Computed values

With r2SCAN ΔSCF, we obtain for the O atom (of those within 4 Å) whose 1s level changes most at an O vacancy holding one H (charge +1) in amorphous oxide with a metal composition of In:Ga:Zn = 1:2:1 (remark: not checked against measurements; a learned potential made the glass; without the cell's charged background, about 0.2 eV higher per unit of positive charge; some sites include a lasting rearrangement of the glass) a mean O 1s core-level binding-energy shift over 12 sites (relative to the O mean in the defect-free film) of 0.20 eV, a lowest O 1s core-level shift among 12 sites, relative to the mean O 1s binding energy of the defect-free film of -0.14 eV and a ΔBE(O 1s) relative to the O mean in the defect-free film (max of 12 sites) of 0.91 eV.